Computed values

With evGW0@PBEsol, we obtain for Cs2AlH5 [P4/mmm] a calculated minimum direct band gap of 4.939 eV. Calculations on Ba2TlNbO6 [Fm-3m, no. 225] with DFT (LDA) yield a calculated minimum direct band gap of 2.546 eV. Calculations on AgZn2InSe4 [I-42m, no. 121] ((001)-plane biaxial strain: -4.5%, cell clamped out of plane) with SCAN0 yield a calculated minimum direct band gap of 2.632 eV, an E(ε) − E(0) of 47.48 meV atom⁻¹ and an avg. in-plane stress (+ = tension) of -7.314 GPa. With DFT (r2SCAN), we obtain for ordered CdS0.25Te0.75 [R3m, no. 160] a calculated minimum direct band gap of 0.670 eV.